DFT results

Formula  Space group  Theory  Cell volume per atom [Å³ per atom]
Fe2MoO6  Pbcn  r2SCAN+U  11
Cu5Si2  P4/mmm  DFT-r2SCAN  12